crystal; symmetry; system; theory; remark; result
AgPS3; C2/m; -; PBE+D3(BJ); -; enthalpy of formation -0.26 eV per atom
HfTi3N4; R-3m; neutral V_Ti center (site 1 of 2), 32-atom cell, from the pure elements; DFT (r2SCAN); -; formation energy E_f 2.97 eV
GeBi4Te7; P-3m1; neutral Bi vacancy (site 2 of 2), 36-atom cell, from the pure elements; MACE-MPA-0 (machine-learned potential); doubtful: it includes the strain energy of another functional's geometry; formation energy E_f 1.50 eV
WSeS; P-1; Bi_Se center (site 1 of 2), 1 in 8; PBE+D3(BJ); doubtful: the moment doesn't fit the electron count, so bands are partly filled on this k-mesh; "total magnetization of the cell 0.792 μ_B; max. atomic spin moment ms 0.098 μ_B"
WMoS2Se2; Cm; freestanding sheet, 2 layers; SCAN; -; orientationally averaged effective hole mass (harmonic average) 1.198 m₀
RbKAl2F8; Cmmm; -; DFT-LDA; doubtful: it includes the strain energy of another functional's geometry; enthalpy of formation -3.65 eV per atom
VNbO4; P21/c; -; r²SCAN+D3(BJ); doubtful: it includes the strain energy of another functional's geometry; enthalpy of formation -2.80 eV per atom
Cd2BiSbGa2S8; C2; -; DFT (PBEsol); -; orientationally averaged effective hole mass (harmonic average) 0.743 m₀